compound & symmetry & system & method & remark & result \\
\hline
CoNi$_3$Si$_4$ & Pmc2$_1$ & -4.5% biaxial strain in the (001) plane & DFT-PBEsol & - & DOS near E$_F$ (about ±0.4 eV) 0.290 states/eV per atom; strain energy per atom 44.28 meV atom⁻¹; average in-plane stress (tensile positive) -13.36 GPa \\
MnNi & P4/mmm & on the lattice of MnPd & DFT-r2SCAN & - & mean nearest-neighbour (NN) spacing 2.713 Å; Ni-site bond length averaged over the 12 nearest neighbours 2.772 Å \\
PtNi$_2$Ge$_4$ & R$\bar{3}$m & +2.4% biaxial strain in the (0001) plane & PET-OMat-S (machine-learned potential) & - & atomic volume 16.2 Å^3/atom \\
Ni$_3$Pd$_3$InSn & Pm & +1% biaxial strain in the (010) plane & DFT-PBEsol & - & DOS near E$_F$ (about ±0.2 eV) 0.763 states/eV per atom; strain energy per atom 2.320 meV atom⁻¹; average in-plane stress (tensile positive) 2.689 GPa \\
BaAg2Ge3 & P6/mmm & - & SevenNet-l3i5 (machine-learned potential) & - & K$_0$ 58 GPa \\
Mg$_2$YAsO$_6$ & R3 & R3 order with 100% unlike pairs & DFT-r2SCAN & - & atomic volume 10.9 Å^3/atom \\
IrCo$_3$ & Imm2 & - & DFT-HSE06 & - & DOS near E$_F$ (about ±0.2 eV) 0.365 states/eV per atom; spin polarization P close to the Fermi level -21.11 %; max. atomic spin moment m$_s$ 2.100 μB \\
Sc4AsTe3 & Cmmm & - & DFT-r2SCAN & - & DOS near E$_F$ (about ±0.2 eV) 0.560 states/eV per atom \\
Sc$_6$Bi$_2$SbSe$_3$ & C2/m & - & DFT-PBEsol & - & DOS near E$_F$ (about ±0.4 eV) 0.493 states/eV per atom \\
Ti2VS2Se4 & P3m1 & - & rev-vdW-DF2+SOC & - & magnetic moment per atom 0.07 Bohr magnetons per atom \\
Mg$_2$Pd$_5$P$_2$ & P4/mmm & - & DFT-PBEsol & - & softest optical mode frequency at q = 0 (negative if unstable) 77.41 cm^-1 \\
SrAuAl & Pnma & on the lattice of CaAuAl & DFT-r2SCAN & - & DOS near E$_F$ (about ±0.4 eV) 0.381 states/eV per atom \\
WCo$_2$Cu & I4/mmm & - & DFT-r2SCAN & - & atomic volume 11.7 Å^3/atom \\
CsKGe$_2$Sb$_2$ & P3m1 & - & DFT-r2SCAN & - & orientationally averaged effective hole mass (harmonic average) 0.249 m_e; median optical excitation energy 3.137 eV \\
LaAg7O12 & Im-3 & - & MACE-MPA-0 (machine-learned potential) & without LO-TO splitting & highest optical phonon frequency at Γ 491 cm^-1 \\
AgFe2SbTe4 & Aem2 & -1.2% biaxial strain in the (001) plane & DFT-PBEsol & - & unit-cell parameter a 8.600 Å; lattice constant b 8.675 Å; cell parameter along the c axis 12.35 Å; theoretical density 6.139 g/cc; mean nearest-neighbour (NN) spacing 2.571 Å; shortest Fe–neighbor distance in the first coordination shell 2.495 Å \\